Computed values

Within r²SCAN+rVV10, P63/mmc Ru(0001) on Fm-3m NaF(100) is found to have a minimum interfacial distance of 2.71 Å and an interfacial dipole shift of 1.64 eV. Within r2SCAN, HfNF (C222$_1$, No. 20) is found to have a formation energy per atom of -2.9 eV/atom.